DFT results

At the LDA level, the (0001) facet of Na3As-type trirubidium arsenide [P63/mmc] (film thickness 21.8 Å) (remark: doubtful) shows a DOS within ~0.2 eV of E_F of 0.146 states/eV per atom.
At the revPBE level, the (311) facet of CaF2-type cobalt disilicide (film thickness 9.6 Å) shows a DOS within ~0.2 eV of E_F of 0.515 states/eV per atom.
According to PBE, NaIn2 [P6/mmm] has a DOS within ~0.2 eV of E_F of 0.471 states/eV per atom and an average electron speed at the Fermi level of 8.703 10⁵ m/s.
At the RPBE level, a (111) slab of NiCu2 (thickness ≈ 13 Å, Ta substituted for the outermost Cu) shows a DOS within ~0.2 eV of E_F of 0.834 states/eV per atom, a spin polarisation near the Fermi level of 18.92 % and a highest spin moment of any atom of 0.692 Bohr magnetons.
According to WC, the (001) surface of Co [Fm-3m] (20.8 Å film) has a DOS within ~0.2 eV of E_F of 1.142 states/eV per atom, a spin polarisation near the Fermi level of -72.79 % and a highest spin moment of any atom of 1.841 Bohr magnetons.
According to PBE+D3(BJ), an atomically thin sheet of TaSSe [P21/m] (5L) has a DOS within ~0.2 eV of E_F of 0.478 states/eV per atom.
At the PBEsol level, the (100) facet of Co2NiSi6 [I4/mmm] (film thickness 7.5 Å) shows a DOS within ~0.2 eV of E_F of 0.535 states/eV per atom.
According to PBEsol, the (0001) facet of Pt2Sn3 [P63/mmc] (film thickness 19.5 Å) has a DOS within ~0.2 eV of E_F of 0.400 states/eV per atom.
According to r2SCAN, the (100) facet of NiIrSi2 [Pmn21] (film thickness 3.4 Å) has a DOS within ~0.2 eV of E_F of 0.665 states/eV per atom.
According to WC, the (111) surface of NiSi2 [Fm-3m] (6.3 Å film) has a DOS within ~0.2 eV of E_F of 0.459 states/eV per atom.
At the LDA level, the (100) facet of ZrMoIr2Si2 [Pmn21] (film thickness 5.7 Å) shows a DOS within ~0.2 eV of E_F of 0.764 states/eV per atom.
According to LDA, the (001) surface of NiB [Cmcm] (4.5 Å film) has a DOS within ~0.2 eV of E_F of 0.349 states/eV per atom.
At the PBEsol level, the (010) surface of TiNbSi4 [Amm2] (7.1 Å film) shows a DOS within ~0.2 eV of E_F of 0.475 states/eV per atom.
According to PBE, γ''-Ni3Nb [I4/mmm] has a DOS within ~0.2 eV of E_F of 0.437 states/eV per atom and an average electron speed at the Fermi level of 3.889 10⁵ m/s.
At the PBEsol level, the (010) surface of Ti2PtNiSi2 [P21/m] (7.4 Å film) shows a DOS within ~0.2 eV of E_F of 0.849 states/eV per atom.
According to PBE, the (110) surface of TaNbRu2 [P4/mmm] (6.5 Å film) has a DOS within ~0.2 eV of E_F of 0.882 states/eV per atom.
According to PBEsol, the (11-20) facet of AgAl [R-3m] (film thickness 7.3 Å) has a DOS within ~0.2 eV of E_F of 0.316 states/eV per atom.
At the PBEsol level, a (110) slab of NbRh (thickness ≈ 8 Å, Co substituted for the outermost Rh) shows a DOS within ~0.2 eV of E_F of 1.523 states/eV per atom and a spin polarisation near the Fermi level of -11.22 %.
At the optB88-vdW level, the (111) facet of palladium (Pd) [Fm-3m] (film thickness 6.8 Å) shows a DOS within ~0.2 eV of E_F of 2.529 states/eV per atom.
At the PBE level, the (111) facet of Cs2TaCl6 [Fm-3m] (film thickness 6.1 Å) shows a DOS within ~0.2 eV of E_F of 1.068 states/eV per atom.
At the revPBE level, Ca2PdCd [Amm2] shows a DOS within ~0.2 eV of E_F of 0.588 states/eV per atom and an average electron speed at the Fermi level of 4.875 10⁵ m/s.
According to PBE, the (100) facet of MoGeSi [I4mm] (film thickness 8.2 Å) has a DOS within ~0.2 eV of E_F of 0.666 states/eV per atom.
At the PBEsol level, the (11-20) facet of La2Ni2I [P-6m2] (film thickness 4.1 Å) (remark: doubtful) shows a DOS within ~0.2 eV of E_F of 0.529 states/eV per atom.
At the LDA+SOC level, a (001) slab of MgPt2Al (roughly 10 angstroms thick, using the ordered phase's crystallographic axes, outermost magnesium atoms replaced by cadmium) (remark: doubtful) shows a DOS within ~0.2 eV of E_F of 0.404 states/eV per atom.
At the PBEsol level, the (100) facet of Hf3Ge2 [P4/mbm] (film thickness 7.1 Å) shows a DOS within ~0.2 eV of E_F of 1.075 states/eV per atom.
At the r²SCAN+rVV10 level, WSiC2 [P3m1] shows a DOS within ~0.2 eV of E_F of 0.361 states/eV per atom.
At the r2SCAN level, the (110) facet of B2 IrAl (film thickness 8.5 Å) shows a DOS within ~0.2 eV of E_F of 0.378 states/eV per atom.
According to PBE, the (110) facet of TiAu4 [I4/m] (film thickness 4.5 Å) has a DOS within ~0.2 eV of E_F of 0.767 states/eV per atom.
At the PBEsol level, the (10-10) facet of dihafnium sulfide (Hf2S) [P63/mmc] (film thickness 11.6 Å) shows a DOS within ~0.2 eV of E_F of 0.714 states/eV per atom.
According to PBEsol, the (101) surface of Ni2B [I4/mcm] (8.1 Å film) has a DOS within ~0.2 eV of E_F of 0.637 states/eV per atom.
According to PBE, the (001) facet of MgPb [C2/m] (film thickness 5.4 Å) has a DOS within ~0.2 eV of E_F of 0.583 states/eV per atom.
At the PBEsol level, the (010) facet of Ti2NbN3 [Immm] (film thickness 4.3 Å) shows a DOS within ~0.2 eV of E_F of 0.581 states/eV per atom.